DFT results

Q: What does PBE+D3(BJ) give for cubic intermetallic KSn2 (Fd-3m, #227) (remark: doubtful)?
A: The electronic density of states near the Fermi level (within about 0.2 eV) is 0.916 states/eV per atom.

Task: estimate the HSE06 result for Ga3Al3As5Sb (P3m1).
Answer: calculated E_gap 0.56 eV